Computed values

1. ScAlN2(110) surface [P4/mmm, #123], 19.3-Å-thick slab: r2SCAN E_vac − E_VBM 3.74 eV
2. SnSi2Ge3N8 [Pm]: PBE computed VBM–CBM gap 2.23 eV